Calculated properties

r²SCAN gives Cu3Pt4Hf (I4/mmm, #139) a mean Bader basin volume (Hf) of 11.3 Å³, a mean Bader basin volume (Pt) of 18.1 Å³ and a mean Bader basin volume (Cu) of 10.7 Å³.
HSE06 gives FeVO4·H2O (P-1) a computed least direct gap of 3.76 eV.
r2SCAN+U predicts that Ru2FeRbO8 (C2/m, #12) has an electrons per atom (filled shells, O 2p) of 4.8 and a band centre from the valence band top (filled shells, O 2p) of -4.30 eV.
r²SCAN predicts that Y4CuSe3 (I4/mmm) has an interband ε2 (0.5 eV) of 38, an interband ε2 (0.75 eV) of 29, an interband ε2 (1 eV) of 14, an interband ε2 (1.25 eV) of 11, an interband ε2 (1.5 eV) of 9.8 and an interband ε2 (2 eV) of 8.4.